Within rev-vdW-DF2, near-surface N out-diffusion in Ru(10-11) (the most weakly bound atom of an adsorbed layer of 10.6 N atoms/nm² (7 per cell), with the others left on the surface, from its most stable site 2.15 to 4.3 Å deep to that up to 2.15 Å deep) (remark: not checked against measurements) is found to have an overall barrier height excluding zero-point energy of 0.73 eV, a ZPE(TS) − ZPE(IS) of 0 eV and a pre-exponential factor k0 of the rate coefficient at 300 °C of 5.8e+12 s⁻¹.
An Al_{Ga}-Fe_{Ga} pair in beta-Ga2O3 (charge +1, spin 2, on the Ga site with 6 O at a mean 2.00 Å and the Ga site with 6 O at a mean 2.00 Å, about C1 symmetry, nucleus: Al with 6 O at 1.87 to 1.99 Å, part of the defect, 3.07 Å from the atom with the most spin) was studied in HSE06 (remark: the ground state is unsure; the isotropic part lacks core polarization), where its smallest-magnitude principal value of the ²⁷Al hyperfine tensor equals 0.75 MHz, its intermediate-magnitude principal component of A(²⁷Al) equals 0.97 MHz and its ²⁷Al principal hyperfine constant Aii (largest in magnitude) equals 3.17 MHz.